First-principles data

With HSE06 with spin-orbit coupling, we obtain for Cu₂B₂SeS₃ (space group C2) a computed bandgap of 2.6 eV.

With r2SCAN+rVV10, we obtain for a (110) slab of NaLiMgSnSe₄ (space group P2₁) a surface energy of 0.4 J m-2.

Calculations on CuScHf3Ge4Se12 (space group P21) with r2SCAN+D4 yield a density of 5.90 g/cm3 and a decomposition energy ΔEd (compound minus competing phases) of 30 meV atom⁻¹.

Calculations on V2W2O11 (space group C2/m) with r2SCAN+U+rVV10 yield a density of 5.49 g/cm3 and a decomposition energy ΔEd (compound minus competing phases) of 26 meV atom⁻¹.

With r²SCAN, we obtain for KNaPb₄Bi₂Se₄S₄ (space group P2/m) a net magnetic moment μ of 0.0 μB per atom.

Calculations on Ba₇Bi₈TeCl₄₀ (space group P2) with HSEsol yield a computed bandgap of 1.9 eV.

Calculations on LiBa₂Mg₂Al₅N₈ (space group P1̄) with HSE06 yield a formation enthalpy of -1.1 eV per atom.

Calculations on HfPdGe (space group F4̄3m) with r²SCAN yield a rigidity modulus of 60 GPa and a Young's modulus of 159 GPa.

Calculations on a (011̄2) slab of CuGaAl (space group R3̄m) with r²SCAN yield a workfunction of 4.5 eV.

With r²SCAN, we obtain for MgCuAl₂GeAs₃S₂ (space group C222) a bulk modulus B0 of 73 GPa.

With r2SCAN+U, we obtain for BiCuO3 (space group R3c) a bulk modulus B0 of 125 GPa.

Calculations on KHf₇NbC₂N₈ (space group Pm) with r²SCAN yield a volume per atom of 14 Å³ per atom.

With HSE06+D3, we obtain for Mg₇Ga₈SiSe₁₂S₈ (space group P3m1) a formation enthalpy of -1.0 eV per atom.

With r²SCAN, we obtain for a (011) slab of BaCaSiO₄ (space group P2₁2₁2₁) a surface energy of 0.9 J m-2.

Calculations on a (213̄0) slab of BeSe (space group P6₃mc) with r2SCAN+rVV10 yield a surface energy of 0.7 J m-2.

Calculations on Ba₂Sr₃O(O₂)₄ (space group C2/m) with derived from HSE06, and from the study of self-trapping (r2SCAN, with the carrier's self-interaction removed), with any spin-orbit correction yield a computed energy gap, corrected for any spin-orbit coupling, minus the depth of the self-trapped hole (STH) state measured from the VBM of 1.96 eV.

With r²SCAN, we obtain for a (301̄) slab of SmEr₃S₆ (space group P2₁/m) a surface energy of 0.6 J m-2.

Calculations on WO₃ (space group Cc) with r2SCAN+U yield a net magnetic moment μ of 0.0 μB per atom.

Calculations on CuNiTe₂ (space group P3m1) with r²SCAN yield a net magnetic moment μ of 0.0 μB per atom.

Calculations on Na6Mg3Ge4Se12 (space group P2) with r²SCAN yield a formation enthalpy of -1.0 eV per atom.

With r²SCAN, we obtain for Hf₁₄Ru₂₀Ga₁₁ (space group I4/m) a volume per atom of 16 Å³ per atom.

Calculations on Cu₄Ga₃IrTe₈ (space group P4̄) with r²SCAN yield a bulk modulus B0 of 58 GPa.

Calculations on the (100) surface of Nd2CdTe4 (space group Fd-3m) with r²SCAN (remark: 4f levels left out) yield an ionization energy of 5.5 eV.

Calculations on Cs₂Sc₅Th₃As₄Te₆ (space group R3̄m) with r²SCAN (remark: with spin-orbit coupling) yield a decomposition energy ΔEd (compound minus competing phases) of 41 meV atom⁻¹.

Calculations on Fe3V2O8(AsO4) (space group Cmcm) with r2SCAN+U yield a computed bandgap of 2.4 eV.

With the Bethe-Salpeter equation (on r2SCAN's bands), we obtain for Tl₃VO₄ (space group P6₃) (gap: HSE06) a Bethe-Salpeter binding energy Eb of the first singlet exciton of 0.787 eV, an energy offset ΔE of the lowest optically bright exciton from the lowest singlet state of 4 meV, a splitting between the lowest singlet and the first non-dark singlet of 4 meV and an E(S1) − E(T1) of 215.6 meV.

Calculations on Rb₃₂ThTi₇O₃₂ (space group P1) with r2SCANh yield a computed bandgap of 3.6 eV.

Calculations on Sr₂TbMoO₆ (space group C2/m) with r2SCAN+U (remark: 4f levels left out) yield a computed smallest direct gap of 1.16 eV.

With r²SCAN, we obtain for TaIr₇ (space group P4/mmm) a formation enthalpy of -0.4 eV per atom.

With r²SCAN, we obtain for Cu₂ZnGeO₄ (space group C2/m) a volume per atom of 11 Å³ per atom.

With r2SCAN+rVV10, we obtain for a neutral missing tellurium atom (VTe) in Sr₃LaSbTe₃ (space group P4/mmm) a change in total supercell magnetisation on introducing a vacancy of 1.01 μ_B.

Calculations on Sr₅V₃O₁₃ (space group P6̄) with r2SCAN+rVV10 yield an EST(h⁺) of 1.16 eV and a depth of the hole polaron level of 2.17 eV.